lithium fluoride (LiF) in #225, (1 1 0)-oriented surface, film thickness 10.1 Å by HSE06@PBE → calculated minimum vertical band gap 8.041 eV; vs observed: bulk LiF (Fm-3m): band gap 14.4 eV